B in an interstitial position (Bᵢ) in Ni₃Al (Pm3̄m, No. 221) (under 1 bar each of B2H6 and H2, if no compound forms) was studied in RPBE on rescaled r2SCAN geometries (remark: not checked against measurements; run without spin, though r2SCAN would give the crystal moments; beyond the dilute limit, so only a formal value), where its log10 of the equilibrium concentration of dissolved B in atoms per host atom at 100 °C equals 16.5, its log10 of the equilibrium concentration of dissolved B in atoms per host atom at 400 °C equals 11.1 and its log10 of the equilibrium concentration of dissolved B in atoms per host atom at 800 °C equals 8.7.
B in an interstitial position (Bᵢ) in TaN (P6̄m2, No. 187) (B takes a site of N and pushes that atom out, under 1 bar each of B2H6 and H2, if no compound forms) was studied in r2SCAN+rVV10 on rescaled r2SCAN geometries (remark: not checked against measurements), where its log10 of the equilibrium concentration of dissolved B in atoms per host atom at 100 °C equals -68.3, its log10 of the equilibrium concentration of dissolved B in atoms per host atom at 400 °C equals -35.4 and its log10 of the equilibrium concentration of dissolved B in atoms per host atom at 800 °C equals -20.0.
Within RPBE on rescaled r2SCAN geometries, interstitial B in Ti (P63/mmc) (under 1 bar each of B2H6 and H2, if no compound forms) (remark: the same calculation in r2SCAN missed its lab check on heats of solution; beyond the dilute limit, so only a formal value) is found to have a log10 of the equilibrium concentration of dissolved B in atoms per host atom at 100 °C of 10.2, a log10 of the equilibrium concentration of dissolved B in atoms per host atom at 400 °C of 8.0 and a log10 of the equilibrium concentration of dissolved B in atoms per host atom at 800 °C of 7.0.
Interstitial B in CuAl2 (I4/mcm) (under 1 bar each of B2H6 and H2, if no compound forms) was studied in PBEsol on rescaled r2SCAN geometries (remark: not checked against measurements), where its log10 of the equilibrium concentration of dissolved B in atoms per host atom at 100 °C equals -8.1 and its log10 of the equilibrium concentration of dissolved B in atoms per host atom at 400 °C equals -2.1.